Calculated properties

According to AM05, an indium substitutional on cadmium (site 2 of 3) in Cd$_5$ZnSe$_6$ in No. 146 (1-in-10 replacement) has a substitutional energy of 0.81 eV.
According to PET-OMat-S (machine-learned potential), a copper substitutional on zinc in Mg$_2$ZnO$_3$ in No. 164 (1-in-4 replacement) has a substitutional energy of 2.18 eV.
At the r²SCAN level, a gallium substitutional on silicon in HfZr$_2$SiO$_8$ in No. 82 (1-in-4 replacement) (remark: doubtful: it includes the strain energy of another functional's geometry) shows a substitutional energy of 5.17 eV.
At the SevenNet-l3i5 (machine-learned potential) level, a zinc substitutional on aluminum in A15 V$_3$Al (1-in-8 replacement) shows a substitutional energy of 0.45 eV.
At the PBE level, an arsenic substitutional on germanium in cubic Mg$_2$Ge (1-in-8 replacement) shows a substitutional energy of -0.47 eV.
According to PET-OMAD-S (machine-learned potential), a silicon substitutional on antimony in ordered AlSb$_{0.75}$As$_{0.25}$ in No. 215 (1-in-12 replacement) has a substitutional energy of 0.90 eV.
At the PBE level, a ruthenium substitutional on iron in FeCu$_4$Al$_5$ in No. 123 (1-in-4 replacement) (remark: doubtful: it includes the strain energy of another functional's geometry) shows a substitutional energy of -0.65 eV.
At the MACE-MPA-0 (machine-learned potential) level, a carbon substitutional on nitrogen (site 2 of 4) in GeSi$_2$N$_4$ in No. 9 (1-in-16 replacement) shows a substitutional energy of 2.33 eV.
According to r²SCAN+D3(BJ)-ATM, an aluminum substitutional on germanium in ordered ThSi$_{0.5}$Ge$_{0.5}$O$_4$ in No. 119 (1-in-4 replacement) (remark: doubtful: it includes the strain energy of another functional's geometry) has a substitutional energy of -1.02 eV.
According to r²SCAN, a tin substitutional on antimony in Na$_3$SbO$_4$ in No. 218 (1-in-4 replacement) has a substitutional energy of 2.51 eV.
According to PET-OMAD-S (machine-learned potential), an arsenic substitutional on silicon (site 1 of 3) in ordered PtNi$_3$Ge$_{0.5}$Si$_{1.5}$ in No. 6 (1-in-6 replacement) has a substitutional energy of 1.50 eV.
At the r²SCAN+D3(BJ) level, Sb at the S position (SbS) (site 4 of 6) in PdTiMoS6 in Cm (1 out of 18) shows a substitutional energy of 0.87 eV.
According to AM05, a carbon substitutional on nitrogen (site 1 of 2) in beta-Si$_3$N$_4$ (1-in-16 replacement) (remark: doubtful: it includes the strain energy of another functional's geometry) has a substitutional energy of 4.02 eV.
At the PBEsol level, a tin substitutional on arsenic in Sb$_3$AsSe$_3$ in No. 160 (1-in-4 replacement) shows a substitutional energy of -0.02 eV.
At the LDA level, V substituting for Mo (site 2 of 2) in MoN in P63/mmc (1 in 16) shows a substitutional energy of -1.36 eV.
According to PBEsol, Sn substituting for Si in orthorhombic PtSi in Pnma (1 in 16) has a substitutional energy of 0.86 eV.
At the PBE level, an oxygen substitutional on carbon (site 1 of 2) in Hf$_5$C$_3$N$_2$ in No. 12 (1-in-9 replacement) shows a substitutional energy of -3.19 eV.
At the PBEsol level, Sb substituting for As (next to 2 Hf and 4 Mo) in HfMoAs2 in Imm2 (1 in 18) shows a substitutional energy of 1.00 eV.
At the PBEsol+D3(BJ) level, an antimony substitutional on tin (site 8 of 10) in Sn$_5$Ge in No. 1 (1-in-20 replacement) (remark: doubtful: it includes the strain energy of another functional's geometry) shows a substitutional energy of 0.39 eV.
At the MACE-MPA-0 (machine-learned potential) level, a niobium substitutional on tin in ordered Sn$_{0.5}$Si$_{0.5}$O$_2$ in No. 113 (1-in-4 replacement) shows a substitutional energy of -2.19 eV.
According to PET-OMat-S (machine-learned potential), Sb substituting for Zn (site 2 of 5) in Zn5STe4 in R3m (1 in 20) has a substitutional energy of 1.71 eV.
According to LDA, Si substituting for Al in CuAlSe2 in Amm2 (1 in 9) has a substitutional energy of 1.44 eV.
At the PBEsol level, a magnesium substitutional on lithium in NiCu$_2$Li in No. 123 (1-in-8 replacement) (remark: doubtful: it includes the strain energy of another functional's geometry) shows a substitutional energy of -0.24 eV.
According to PBE+D3(BJ), a tungsten substitutional on molybdenum in molybdenite (MoS$_2$) in No. 194 (1-in-8 doping, with +0.75% equibiaxial strain parallel to (0001)) has a substitutional energy of 0.14 eV.
At the LDA level, a fluorine substitutional on oxygen (3-fold site) in Mg$_2$C$_2$O$_3$Se$_3$ in No. 5 (1-in-9 replacement) (remark: doubtful: it includes the strain energy of another functional's geometry) shows a substitutional energy of 1.87 eV.
At the PBE level, a tin substitutional on indium in ordered Sc$_{0.75}$In$_{0.25}$N in No. 139 (1-in-4 replacement) shows a substitutional energy of 0.56 eV.
According to r²SCAN, Ta substituting for W in ZrWMo2Si4 in Pmm2 (1 in 4) has a substitutional energy of -0.56 eV.
At the BLYP+D3 level, a lead substitutional on bismuth (site 3 of 4) in ordered BiI$_{0.75}$Br$_{0.25}$ in No. 8 (1-in-12 replacement) (remark: doubtful: it includes the strain energy of another functional's geometry) shows a substitutional energy of -0.37 eV.
According to PET-OMat-S+D3(BJ) (machine-learned potential), I substituting for S in Mg4SSeTe2 in Amm2 (1 in 4) has a substitutional energy of 1.41 eV.
At the WC level, an arsenic substitutional on tin in SnSi$_5$ in No. 156 (1-in-4 replacement) (remark: doubtful: it includes the strain energy of another functional's geometry) shows a substitutional energy of -0.15 eV.
At the PBEsol level, a carbon substitutional on nitrogen (site 2 of 4) in ordered Ga$_{2.5}$Al$_{0.5}$N$_2$As in No. 156 (1-in-12 replacement) (remark: doubtful) shows a substitutional energy of 0.84 eV.
At the PBE level, a silicon substitutional on indium in YSc$_2$InN$_4$ in No. 119 (1-in-4 replacement) shows a substitutional energy of -0.36 eV.